Calculated properties

Calculations on a Zn atom (bonded to 4 O; 3.24 Å from the defect) at an O vacancy holding one H (charge -1; as H on metal; the missing O was bonded to 3 In and 1 Ga; nearest metals Ga at 1.5 Å, Zn at 1.9 Å, Ga at 2.2 Å, Zn at 3.2 Å and Ga at 3.3 Å) in amorphous InGaZnO4 with r2SCAN meta-GGA (remark: such values missed their lab check; a learned potential made the glass; metals trap two of the electrons, and in HSE06 such forms are almost never as stable as charge +1) yield a quadrupole coupling C_Q of ⁶⁷Zn of 30.6 MHz and a field-gradient asymmetry η of 0.29.